Computed values

[PBE] defect chalcopyrite CdAl2Te4 (I-4): magnetization M = 0.00 μB per atom